Calculated properties

Q: What does HSE06 give for the lutetium silicide LuSi (space group Cmcm)?
A: The N(E) within ~0.2 eV of EF is 0.361 states/eV per atom and the average electron speed at the Fermi level is 6.251 10⁵ m/s.

Task: estimate the r²SCAN result for the magnesium vanadium germanide MgVGe (space group P4/nmm).
Answer: basal-plane resistivity due to electron-phonon scattering at 300 K 41.41 μΩ cm, phonon-induced electrical resistivity in the c direction at 300 K 445.0 μΩ cm, λe-ph 0.655 and electron MFP at 300 K 3.327 nm

Task: estimate the HSE06 result for Ba2Cu3S5 (space group Cmmm) (+2% biaxial strain in the (001) plane).
Answer: N(E) within ~0.2 eV of EF 0.225 states/eV per atom, strain-induced change in total energy 8.288 meV/atom and average of the two in-plane principal stresses (tension taken as positive) 2.630 GPa

Q: What does MACE-MPA-0 (machine-learned potential) give for ordered Mg0.5Cd0.25Zn0.25S (space group Amm2)?
A: The ΔEf is -1.06 eV per atom.